Simulation summary

Q: What does CCSD(T)//ωB97X-D3(BJ) give for F atom elimination from PF3 upon gas-phase electron capture to leave the PF2⁻ anion (remark: not checked against measurements)?
A: The E_th (thermochemical, 0 K) is 4.91 eV.

Q: What does ωB97M-V//ωB97X-D3(BJ) give for dissociative electron ionisation of an isolated CdF molecule into Cd⁺, neutral F and 2 outgoing electrons (remark: not checked against measurements)?
A: The E_th (thermochemical, 0 K) is 11.39 eV.

Q: What does PBE0-D3(BJ)//ωB97X-D3(BJ) give for the gas-phase dissociative electron attachment e⁻ + Ta(NEt2) → Ta + NEt2⁻ (remark: not checked against measurements; an atom's spin-orbit lowering may be too small)?
A: The E_th (thermochemical, 0 K) is 2.95 eV.

Task: estimate the ωB97M-V//ωB97X-D3(BJ) result for F atom elimination from ZrF2(OH)2 upon gas-phase electron capture to leave the ZrF(OH)2⁻ anion (remark: not checked against measurements).
Answer: E_th (thermochemical, 0 K) 6.25 eV

Q: What does PBE0-D3(BJ)//ωB97X-D3(BJ) give for neutral loss of C2H4 on electron ionization of gaseous TaCl5(C2H4) (products: TaCl5⁺ + C2H4 + 2 e⁻) (remark: not checked against measurements)?
A: The E_th (thermochemical, 0 K) is 10.43 eV.

Task: estimate the B2GP-PLYP-D3(BJ)//ωB97X-D3(BJ) result for the gas-phase dissociative ionization e⁻ + 1,3-C4H6 → C2H3⁺ + C2H3 + 2 e⁻ (parent molecule: 1,3-butadiene) (remark: this method's mean absolute error is over its lab check's limit).
Answer: E_th (thermochemical, 0 K) 13.50 eV

Task: estimate the ωB97M-V//ωB97X-D3(BJ) result for electron-impact ion-pair formation from gas-phase Hf(SH)4 yielding Hf(SH)3⁺ and SH⁻ (remark: not checked against measurements).
Answer: E_th (thermochemical, 0 K) 8.84 eV

Q: What does PBE0-D3(BJ)//ωB97X-D3(BJ) give for the gas-phase dissociative electron attachment e⁻ + NEt3 → NEt2 + C2H5⁻ (parent molecule: triethylamine) (remark: not checked against measurements)?
A: The E_th (thermochemical, 0 K) is 3.35 eV.

Q: What does r2SCAN-D4//ωB97X-D3(BJ) give for the dissociation of an isolated BBrI2 molecule into BBrI and I⁻ upon capture of a free electron (remark: not checked against measurements)?
A: The E_th (thermochemical, 0 K) is 0.22 eV.

Q: What does B2GP-PLYP-D3(BJ)//ωB97X-D3(BJ) give for the gas-phase DEA reaction e⁻ + BrF → Br⁻ + F (remark: not checked against measurements)?
A: The E_th (thermochemical, 0 K) is -0.84 eV.

Task: estimate the r2SCAN-D4//ωB97X-D3(BJ) result for the ionizing electron–InH(OH)2 collision producing InH(OH) + OH⁺ + 2e in the gas phase (remark: not checked against measurements).
Answer: E_th (thermochemical, 0 K) 16.58 eV

Q: What does ωB97M-V//ωB97X-D3(BJ) give for the gas-phase ion-pair formation e⁻ + Ir(CO)(NH3) → Ir(NH3)⁻ (as loosely held pieces) + CO⁺ + e⁻ (remark: not checked against measurements)?
A: The E_th (thermochemical, 0 K) is 16.77 eV.

Task: estimate the ωB97M-V//ωB97X-D3(BJ) result for the gas-phase dissociative electron attachment e⁻ + CF3CHO → CF3CO⁻ + H (parent molecule: trifluoroacetaldehyde) (remark: not checked against measurements).
Answer: E_th (thermochemical, 0 K) 2.29 eV

Q: What does CCSD(T)//ωB97X-D3(BJ) give for the O⁻ + VF3⁺ ion-pair channel of gas-phase VOF3 under electron impact (remark: not checked against measurements; some of this molecule's thresholds have a large triples correction)?
A: The E_th (thermochemical, 0 K) is 14.69 eV.

Task: estimate the ωB97M-V//ωB97X-D3(BJ) result for electron-impact ion-pair formation from gas-phase Ta(NH2)4 yielding Ta(NH2)3⁺ and NH2⁻ (remark: not checked against measurements).
Answer: E_th (thermochemical, 0 K) 8.94 eV

Task: estimate the CCSD(T)//ωB97X-D3(BJ) result for the gas-phase dissociative electron attachment e⁻ + FeI(CO)2 → Fe(CO)2 + I⁻ (remark: not checked against measurements; spin-contaminated).
Answer: E_th (thermochemical, 0 K) -0.14 eV